## Sr<sub>3</sub>SiO<sub>5</sub>(101) deposited on MgAl<sub>2</sub>C<sub>2</sub>(10-11)
r2SCAN+rVV10 results
work of separation: 1.38 J/m²
shortest distance across: 1.76 Å
interface dipole: -1.12 eV

## Cu<sub>6</sub>Sn<sub>5</sub>(001) deposited on YRh<sub>2</sub>(110)
r2SCAN+rVV10 results
work of separation: 3.08 J/m²
shortest distance across: 2.47 Å
contact potential: 0.30 eV

## orthorhombic BiVO<sub>4</sub>(010) deposited on MgGeN<sub>2</sub>(010)
r2SCAN+rVV10 results
work of separation: 1.68 J/m²
shortest distance across: 1.81 Å
interface dipole: 1.28 eV

## AlF<sub>3</sub>(10-11) deposited on Er<sub>2</sub>O<sub>2</sub>Se(0001)
r2SCAN+rVV10 results
work of separation: 1.39 J/m²
shortest distance across: 1.73 Å
interface dipole: 3.19 eV

## I41/amd SrCu2O2(101) on I-4 ZnAl2Se4(100)
r2SCAN+rVV10 results
work of separation: 0.44 J/m²
shortest distance across: 2.44 Å
interface dipole: -1.55 eV

## YOF(0001) deposited on trigonal La<sub>2</sub>O<sub>3</sub>(0001)
r2SCAN+rVV10 results
work of separation: 1.55 J/m²
shortest distance across: 2.38 Å
interface dipole: 1.32 eV

## La<sub>2</sub>O<sub>2</sub>Se(0001) deposited on InN(0001)A
r2SCAN+rVV10 results
work of separation: 1.81 J/m²
shortest distance across: 2.08 Å

## CdZnTe<sub>2</sub>(100) [zincblende (110)] deposited on AlInP<sub>2</sub>(112) [zincblende (110)]
r2SCAN+rVV10 results
work of separation: 0.59 J/m²
shortest distance across: 2.36 Å
interface dipole: 0.01 eV